Calculated properties

Compound	Symmetry	System	Functional	Remark	Result
K3NaCr2O10	C2/m	no spin	PBE	-	calculated least direct gap 0.82 eV
Mn(BF4)F	Cmc21	-	r2SCAN+U+rVV10	-	volume 13.4 Å³ per atom
CsSnI3	P63	-	HSE06	-	calculated least direct gap 3.56 eV; density 3.59 g/cm³; energy above competing phases 69 meV/atom
NSe2Cl3	P-1	-	HSE06	-	calculated least direct gap 2.08 eV
HgCdP4N8	P-4	-	r2SCAN	-	density 5.53 g/cm³; energy above competing phases -15 meV/atom; cohesive energy 4.16 eV/atom
BaCo2V2O8	R-3	double counting: following, kelvin: 600	PBEsol+DMFT at 600 K, paramagnetic	-	gap of the paramagnet by DMFT 2.2 eV; paramagnet's largest lasting local moment along one axis by DMFT 2.8 μB; largest instantaneous local moment along one axis by DMFT 2.86 μB
Cs2AgBiI6	I4/m	-	HSE06	-	calculated least direct gap 2.62 eV
M-DyTaO4	-	-	HSE06	4f levels left out	calculated least direct gap 5.91 eV